Task: estimate the r2SCAN+rVV10 result for CsRb2K(TeO3)2 (P-3, #147).
Answer: ΔEf -1.66 eV per atom